DFT results

At the r2SCAN+rVV10 level, C9H10O4 in P1 shows a conduction-band effective mass of 3.50 m0.